First-principles data

[r2SCAN] non-crystalline InGaZnO4 formed by cooling at 3 kelvin per picosecond, O atom (neighbours Ga at 1.81 Å (which has 4 O), Zn at 1.97 Å (5 O), In at 2.05 Å (4 O); 3.57 Å from the defect) at an O vacancy holding one H (charge 0; as H on metal; the missing O was bonded to 2 In, 1 Ga and 1 Zn; nearest metals In at 1.6 Å, Ga at 2.3 Å, Zn at 2.3 Å, In at 2.4 Å and Ga at 3.4 Å) (remark: a learned potential made the glass; it may ionize in a larger cell; this form is never the stable one in HSE06): N_s↑ − N_s↓ in the atom's PAW sphere = 0.006 electrons, p component of the local spin magnetization in the PAW sphere = 0.057 electrons